Computed values

1. Au4Ga3Hf4In (P-43m, #215), at 1 GPa: DFT-PBEsol lowest ω_opt(Γ) (< 0 if imaginary) 81.31 1/cm
2. FrLaO2 (P63/mmc, #194): DFT-PBEsol G_VRH 29.48 GPa, modulus of elasticity (Hill average) 77.82 GPa, C11 152.9 GPa, C12 59.59 GPa, C13 33.90 GPa
3. chalcopyrite As2BeSn: DFT-PBEsol average volume per atom 21.9 Å3/atom
4. AgBO4Si (I-4, #82): GW (G0W0 from PBEsol) calculated Eg (direct) 5.536 eV
5. MAX-phase CGaTa2: DFT-HSE06 DOS within ~0.2 eV of EF 0.297 states/eV per atom
6. sodium chloride, +2.4% biaxial (110) strain at constant perpendicular cell length: PET-OMAD-S (machine-learned potential) strain-induced change in total energy 4.575 meV per atom, avg. in-plane stress (+ = tension) 1.303 GPa
7. Mo2AlRh (Cmmm): DFT-PBEsol (remark: without LO-TO splitting) ω_max(Γ) 358 1/cm
8. GaHRbSb (P3m1, #156): DFT-r2SCAN electron effective mass 0.08 m_0
9. Cu2MoTi3 (P-3m1, #164): EAM (force field) C44 33.23 GPa, Poisson's ratio (Voigt–Reuss–Hill average) 0.332, aggregate compressional wave velocity VP 5.117 km s⁻¹, aggregate shear-wave velocity VS 2.567 km s⁻¹, θD^el 342.6 K
10. C2SiTi (P-4m2, #115), under uniaxial strain of -0.5% in the [110] direction: PBEsol on HSE06 bands + spin-orbit coupling direction-averaged hole drift mobility at 300 K 183.4 cm2/V·s, longitudinal hole mobility μh (along the stress, T = 300 K) 104.8 cm2/V·s, 300 K mobility of holes averaged over directions perpendicular to the stress 222.8 cm2/V·s
11. AsBPSb (Pmm2, #25): DFT-r2SCAN ρ_calc 4.548 g/cm3, average nearest-neighbor distance 2.125 Å, cell length a 3.132 Å, b lattice parameter 3.539 Å, lattice constant c 7.853 Å, ⟨d⟩ from the Sb site to its 4 NNs 2.832 Å
12. AsBaISe2Sr3 (Pm, #6): PET-OMat-S+D3(BJ) (machine-learned potential) bulk modulus 37 GPa
13. AuNbTi (P4/nmm, #129), under uniaxial strain of +0.8% in the [100] direction: DFT-r2SCAN lattice constant c 9.242 Å, ρ_calc 10.82 g/cm3, average nearest-neighbor distance 2.764 Å, distance from niobium to the closest atom in its first coordination shell 2.799 Å, maximum first-shell Nb–neighbour separation r_max 3.365 Å, avg. transverse strain εT -0.281 %
14. CdPb2SSe2 (P-3m1, #164): DFT-PBEsol hole effective mass (harmonic mean over directions) 0.287 m_0, G_VRH 24.62 GPa, modulus of elasticity (Hill average) 65.17 GPa, C11 92.53 GPa, C12 45.45 GPa
15. NaBeAs (P4/nmm): DFT-HSE06 bulk modulus 49 GPa
16. Ca2In2S5 (P-3m1, #164), biaxial ε∥ = +0.8%, (0001) plane: rVV10 lowest ω_opt(Γ) (< 0 if imaginary) 31.04 1/cm